First-principles data

| Crystal | Case | Functional | Remark | Energy of the transition state relative to the gas-phase reactant [eV] | Energy of the transition state less that on the clean surface, both relative to the gas [eV] |
|---|---|---|---|---|---|
| MoCl4* → MoCl3* + Cl* on Mo(110) already carrying 10.7 × 10¹⁴ H adatoms/cm² | 1.12 nm² cell | RPBE//rev-vdW-DF2 | - | -1.88 | 1.56 |
| reaction Ru(acac)3* → Ru(CH3C(O)CHC(CH2)O)(acac)2* + H* on Ru(0001) precovered with 13.2 Al per nm² | 1.59 nm² cell, acac: acetylacetonate | RPBE//rev-vdW-DF2 | the surface itself rearranges; the search may have missed a lower arrangement of the layer | 2.02 | 0.73 |